DFT results

We ran r2SCAN+rVV10 on Np(BH$_4$)$_4$ (P4$_2$/nmc) and found that its energy offset ΔE to the next same-spin valence band is 0.00 eV and its E$_{VBM}$ − E$_{VBM}$(opposite spin) is 1.26 eV.